DFT results

According to PBEsol on r2SCAN geometries, Nb_Ta in a-Ta2N (unweighted average over sites) (remark: not checked against measurements; a learned potential made the glass; sites were chosen for an easy hop of the host's atom) has a binding energy to a neighboring Ta vacancy (positive = attractive) of 0.09 eV, a jump barrier into an adjacent tantalum vacancy of 0.64 eV and a relative activation energy for vacancy hopping vs Ta (barrier difference less binding) of -0.15 eV.
At the PBEsol on r2SCAN geometries level, Zn_Ta in a-Ta50Si20N30 (unweighted average over sites) (remark: not checked against measurements; a learned potential made the glass; some hops differ from the host atom's; sites were chosen for an easy hop of the host's atom) shows a binding energy to a neighboring Ta vacancy (positive = attractive) of 0.15 eV.
According to RPBE on r2SCAN geometries, Ga on Ta's site in amorphous TaN (mean over sites) (remark: not checked against measurements; a learned potential made the glass; only 1 site gave a value; sites were chosen for an easy hop of the host's atom) has a binding energy to a neighboring Ta vacancy (positive = attractive) of 0.37 eV and a relative activation energy for vacancy hopping vs Ta (barrier difference less binding) of -1.82 eV.
According to DFT-r2SCAN, Na_Ta in a-Cu50Ta50 (unweighted average over sites) (remark: not checked against measurements; a learned potential made the glass; some hops differ from the host atom's; only 1 site gave a value; sites were chosen for an easy hop of the host's atom) has a binding energy to a neighboring Ta vacancy (positive = attractive) of 1.31 eV.
According to PBEsol on r2SCAN geometries, Ti_Ta in a-Ta2N (unweighted average over sites) (remark: not checked against measurements; a learned potential made the glass; sites were chosen for an easy hop of the host's atom) has a binding energy to a neighboring Ta vacancy (positive = attractive) of 0.15 eV, a jump barrier into an adjacent tantalum vacancy of 0.76 eV and a relative activation energy for vacancy hopping vs Ta (barrier difference less binding) of -0.07 eV.
According to DFT-r2SCAN, Ru on Ta's site in amorphous Cu50Ta50 (mean over sites) (remark: not checked against measurements; a learned potential made the glass; only 2 sites gave a value; sites were chosen for an easy hop of the host's atom) has a binding energy to a neighboring Ta vacancy (positive = attractive) of -0.46 eV and a jump barrier into an adjacent tantalum vacancy of 0.96 eV.
At the RPBE on r2SCAN geometries level, Ru_Ta in a-Ta39Al14N47 (unweighted average over sites) (remark: not checked against measurements; a learned potential made the glass; some hops don't start from their lowest state; sites were chosen for an easy hop of the host's atom) shows a binding energy to a neighboring Ta vacancy (positive = attractive) of -0.41 eV, a jump barrier into an adjacent tantalum vacancy of 1.05 eV and a relative activation energy for vacancy hopping vs Ta (barrier difference less binding) of -0.08 eV.
According to PBEsol on r2SCAN geometries, Ti_Ta in a-Ta4N5 (unweighted average over sites) (remark: not checked against measurements; a learned potential made the glass; some hops don't start from their lowest state; sites were chosen for an easy hop of the host's atom) has a binding energy to a neighboring Ta vacancy (positive = attractive) of -0.16 eV, a jump barrier into an adjacent tantalum vacancy of 0.81 eV and a relative activation energy for vacancy hopping vs Ta (barrier difference less binding) of -0.22 eV.
At the DFT-r2SCAN level, Cu_Ta in a-Ta4N5 (unweighted average over sites) (remark: not checked against measurements; a learned potential made the glass; some hops differ from the host atom's; only 2 sites gave a value; sites were chosen for an easy hop of the host's atom) shows a binding energy to a neighboring Ta vacancy (positive = attractive) of -0.54 eV.
At the DFT-r2SCAN level, Nb_Ta in a-Ta4N5 (unweighted average over sites) (remark: not checked against measurements; a learned potential made the glass; sites were chosen for an easy hop of the host's atom) shows a binding energy to a neighboring Ta vacancy (positive = attractive) of -0.13 eV, a jump barrier into an adjacent tantalum vacancy of 0.88 eV and a relative activation energy for vacancy hopping vs Ta (barrier difference less binding) of 0.10 eV.
According to DFT-r2SCAN, Re_Ta in a-TaN (unweighted average over sites) (remark: not checked against measurements; a learned potential made the glass; some hops differ from the host atom's; sites were chosen for an easy hop of the host's atom) has a binding energy to a neighboring Ta vacancy (positive = attractive) of -0.25 eV.
At the DFT-r2SCAN level, P_Ta in a-Ta4N5 (unweighted average over sites) (remark: not checked against measurements; a learned potential made the glass; some hops differ from the host atom's; only 2 sites gave a value; sites were chosen for an easy hop of the host's atom) shows a binding energy to a neighboring Ta vacancy (positive = attractive) of 0.58 eV and a relative activation energy for vacancy hopping vs Ta (barrier difference less binding) of -0.44 eV.